DFT results

At the PBEsol ΔSCF on r2SCAN+rVV10 geometries level, an O atom (in AlHO; bonded to H and Al) of the adsorbed product of the step (O)2AlCl* + H2O → (O)2Al(OH)* + HCl (earlier: AlCl3 monomer binds at O-H and loses Cl as HCl, then the grafted group loses Cl as HCl to another O-H) on hydroxylated α-Al2O3(0001), with 15.3 bridging OH per nm² (coverage 0.73 per nm²) (remark: its lab check passed, but had no case like this; the product may have lower forms) shows a core-level O 1s binding energy (from the vacuum level of the adsorbate-free surface, calibrated to one measured line) of 535.50 eV and a core-level O 1s binding-energy shift (relative to the substrate's own line) of 1.16 eV.
At the PBEsol ΔSCF on r2SCAN geometries level, an O atom (bonded to 2 Ta at 1.88 to 1.97 Å with an angle of 138°; 2.5 Å from the defect's centre; 4.1 Å into the amorphous Ta2O5 from the electrode's outer plane) at interstitial O (1.8 Å into the amorphous Ta2O5 from the electrode's outer plane) in a stack of TiN(001)/a-Ta2O5/TiN(001) stack with 5.2 extra O atoms per nm² (remark: atoms' shifts narrowly missed their lab check; one small model of the interface; includes a wider rearrangement of the stack; the oxide's binding energies are probably too high) shows a core-level O 1s binding energy (from the Fermi level, calibrated to one measured line) of 530.27 eV.
At the r²SCAN level, an O atom (bonded to 3 Ga at 1.86 to 1.97 Å) in a-In-Ga-O (cation ratio In:Ga = 1:1) (quenched structure 6, no defects) (remark: such values missed their lab check; a learned potential made the glass) shows a quadrupole coupling C_Q of ¹⁷O of 5.22 MHz and a field-gradient asymmetry η of 0.39.
At the r2SCAN ΔSCF on r2SCAN+rVV10 geometries level, a Cl atom (in Cl3Ta; bonded to Ta, and to 3 Ta of the surface; one of 2 alike) of reacted TaCl5 (split into Cl3Ta (on Ta) and 2 × Cl (on Ta)) on bare (110)-oriented tantalum surface (0.81 nm⁻² coverage) (remark: its lab check passed, but had no case like this; other products may be lower) shows a core-level Cl 2p3/2 binding energy (from the Fermi level, calibrated to one measured line) of 200.21 eV.
At the optB88-vdW//rev-vdW-DF2 level, the dissociation of adsorbed Al(CH3)2Cl into adsorbed Al(CH3)Cl and CH3 on mixed Al/Ir-terminated IrAl(110) precovered with 3.9 aluminum atoms per nm² (simulation cell of 1.02 nm² in the surface plane) (remark: the same calculation in rev-vdW-DF2 missed its lab check on clean surfaces' barriers; it may split as it lands; the saddle is mainly another motion than the bond's breaking; further bonds break past the saddle) shows an activation barrier from the adsorbed reactant of 0.65 eV.
At the PBE0-D3(BJ) on r2SCAN+rVV10 geometries level, the reaction Nb-O + H2 → Nb-H + H-O of one molecule with one Nb-O bond in amorphous-phase Nb2O5 (average of 3 typical bonds) (remark: barely checked against measurements; a learned potential made the glass; probably about 0.2 eV too low, to judge by coupled cluster on molecules; the search is unsure in glasses with a metal; reducing the cations instead may be far more favourable; at some sites the attacked bond doesn't fully break; at some sites a higher saddle may lie on the way) shows a transition-state energy (relative to the free gas and the empty glass) of 1.69 eV.
At the HSE06 level, a boron–magnesium defect pair (B_Al–Mg_Al) in wurtzite aluminum nitride (charge 0, spin 1/2, about Cs symmetry, nucleus: Al with 4 N at 1.89 to 1.90 Å, 4.6 Å from the atom with the most spin, mean of 2 alike) (remark: the isotropic part lacks core polarization) shows an isotropic ²⁷Al hyperfine coupling a of 3.54 MHz and an axial ²⁷Al hyperfine coupling b (A∥ = a + 2b) of 1.12 MHz.
According to HSE06, O vacancy in amorphous In–Hf–Zn–O with a cation ratio In:Hf:Zn of 3:1:2 (EF = E_CBM, μ = ½E(O2)) (remark: a learned potential made the glass; not checked against measurements) has a standard deviation over sites of the formation energy (charge +2) of 0.62 eV.